First-principles data

| Crystal | Space group | Case | Functional | Remark | Result |
|---|---|---|---|---|---|
| Al$_{5}$Ga$_{3}$N$_{7}$As | Cm | Sn at the Ga position (site 1 of 3), substitution level 1/6 | optB88-vdW | - | density of states within about 0.4 eV of the Fermi level 0.069 states/eV per atom |
| IrAuSn4 | P4/mmm | (101) surface, 15.0 Å film | r²SCAN+SOC | - | work function 4.28 eV |
| Fe$_{2}$LaKO$_{6}$ | P4/mmm | - | PBEsol | - | density of states within about 0.4 eV of the Fermi level 0.305 states/eV per atom; largest spin moment on one atom 2.456 μB |
| WReS4 | Pmmn | sheet, 3 layers | r2SCAN | - | work function 4.38 eV |
| NiYLa$_{2}$ (110) | P4mm | film thickness 4.9 Å | r²SCAN+rVV10 | - | surface energy 0.85 J/m2 |
| RhPdSe$_{3}$ (10-10) | R-3 | film thickness 7.3 Å | PBEsol | - | density of states within about 0.2 eV of the Fermi level 0.607 states/eV per atom |
| Al$_{6}$Ni$_{2}$Co$_{3}$Rh (001) | C2/m | film thickness 12.2 Å | PBEsol | - | mean distance to the nearest neighbour 2.435 Å; distance between the film's outermost nuclei 10.39 Å; shortest distance between two atoms 2.378 Å |
| PdFe$_{2}$B$_{2}$ | P4/mbm | - | HSE06 | - | net moment 1.18 μB/atom |
| Ag$_{3}$Pd$_{3}$CaSr$_{2}$Ba$_{3}$ | C2 | - | PBEsol | - | bulk modulus 35 GPa |
| SnMnCa$_{2}$Se$_{4}$ | P2/m | - | r²SCANh | - | calculated widest gap near the Fermi level 1.882 eV; calculated gap between filled and empty levels 1.882 eV; largest spin moment on one atom 4.696 μB |
| Zn$_{5}$Cd$_{2}$S$_{6}$Te | R3m | neutral Cd vacancy (site 2 of 2), 42-site supercell | PBEsol | - | calculated widest gap near the Fermi level 0.913 eV; calculated gap between filled and empty levels 0.000 eV |
| CoNbHfGe$_{2}$ | C2/m | - | PET-OMat-S (machine-learned potential) | - | shear modulus (Hill average) 69.31 GPa; Young's modulus (Hill average) 182.3 GPa; highest zone-centre vibration of the computed cell 322.8 cm⁻¹; Poisson's ratio (Hill average) 0.315; longitudinal speed of sound in a polycrystal 5.097 km/s; transverse speed of sound in a polycrystal 2.647 km/s |
| AlIn$_{5}$As$_{6}$ | R3 | neutral Cu interstitial defect, relative to the pure elements, supercell of 24 atoms | vdW-DF3-opt1 | doubtful: it includes the strain energy of another functional's geometry | defect formation energy 1.54 eV |
| Ta$_{3}$Sc$_{2}$C$_{4}$ | C2/m | neutral Ta vacancy (5-fold site), relative to the pure elements, supercell of 27 atoms | PET-MAD-S 1.6 (machine-learned potential) | - | defect formation energy 5.56 eV |
| Cu4SnGeTe6 | Cm | - | HSE06 | - | calculated band gap 0.00 eV |
| α-quartz GeO$_{2}$ | - | Cd at the Ge position, 11.1% Cd-doped | CAM-B3LYP | - | calculated gap between filled and empty levels 3.855 eV; net spin moment of the cell 2 μB; largest spin moment on one atom 0.788 μB |